Computed values

| formula | functional | remark | result |
|---|---|---|---|
| P63/mmc MoS2(0001) on I4/mmm Ba2ZrS4(110) | r2SCAN+rVV10 with HSE06 band edges | - | valence band step from Ba2ZrS4 to MoS2 0.49 eV; conduction band step from Ba2ZrS4 to MoS2 0.57 eV |
| ZnSnP2(101) with a ZnSnAs2(101) overlayer, lattice match 3 | r2SCAN+rVV10 with dielectric-dependent hybrid r2SCAN band edges | not checked against measurements | valence band step from ZnSnP2 to ZnSnAs2 0.44 eV; conduction band step from ZnSnP2 to ZnSnAs2 -0.71 eV |